First-principles data

Calculations on LaPd$_{3}$Au$_{9}$ (space group C2/m, #12) with r²SCAN yield an interband ε2 (0.5 eV) of 64, an interband ε2 (0.75 eV) of 46, an interband ε2 (1 eV) of 33, an interband ε2 (1.25 eV) of 25, an interband ε2 (1.5 eV) of 19 and an interband ε2 (2 eV) of 19.
Calculations on KCeTe4 (space group P4/nbm) with HSE06 yield a computed least direct gap of 1.80 eV.
Calculations on Ti$_{2}$AuO (space group Cmcm, #63) with r²SCAN yield a log moment slope with log volume of 5.88 and a hydrostatic bulk modulus of 175 GPa.
Calculations on Ba$_{2}$Pt$_{6}$SiB (space group R$\bar{3}$m, #166) with r²SCAN yield a field gradient Vzz (Ba) of -4.74 ×10²¹ V/m², a field gradient's asymmetry (Ba) of 0.00, a quadrupole coupling size (Ba) of 27.0 MHz, a highest NQR line (Ba) of 13.5 MHz, a field gradient Vzz (Si) of -4.32 ×10²¹ V/m² and a field gradient's asymmetry (Si) of 0.00.
With HSE06, we obtain for Ba$_{2}$AgTe (space group Cmcm, #63) a computed band gap of 0.0 eV.
With r²SCAN, we obtain for Ca$_{6}$Si$_{2}$NH (space group P2$_{1}$/c, #14) an electrons per atom (filled shells, Si 3p) of 4.4, a band centre from the valence band top (filled shells, Si 3p) of -0.90 eV, an electrons per atom (filled shells, N 2p) of 4.9, a band centre from the valence band top (filled shells, N 2p) of -2.28 eV, an electrons per atom (filled shells, H 1s) of 1.7 and a band centre from the valence band top (filled shells, H 1s) of -4.91 eV.
With r²SCAN shifted to the HSE06 gap, we obtain for Li3AlBi2 (space group Ibam) a refractive index at long wavelengths of 3.59, an electronic permittivity of 12.9, a refractive index at 589 nm of 4.36, a birefringence at long wavelengths of 0.338, a birefringence at 589 nm of 0.711 and an onset of direct absorption at 1 per μm of 1.26 eV.
With r²SCAN, we obtain for LaAu4Zn2Al (space group R-3m) a computed band gap of 0.0 eV.
With r²SCAN, we obtain for Pr$_{5}$Sn$_{3}$ (space group P6$_{3}$/mcm, #193) a volume of 33 Å³/atom.
Calculations on Hf3Ru2Zn (space group P4/mmm) with r²SCAN yield a field gradient Vzz (Ru) of -0.85 ×10²¹ V/m², a field gradient's asymmetry (Ru) of 0.00, a quadrupole coupling size (Ru) of 9.46 MHz, a highest NQR line (Ru) of 2.84 MHz, a field gradient Vzz (Zn) of 3.01 ×10²¹ V/m² and a field gradient's asymmetry (Zn) of 0.00.
Calculations on Ta$_{5}$Si$_{3}$B (space group P6$_{3}$/mcm, #193) with r²SCAN yield a states at Fermi level with spin-orbit coupling of 0.40 per eV per atom and a cohesive energy with spin-orbit coupling of 7.09 eV/atom.
With r²SCAN, we obtain for ZrNbC2 (space group P4/mmm) an electrons per atom (filled shells, Zr 4d) of 2.8, an electrons per atom (filled shells, Nb 4d) of 3.8, an electrons per atom (filled shells, C 2p) of 3.3 and a band centre from the Fermi level (filled shells, C 2p) of -3.74 eV.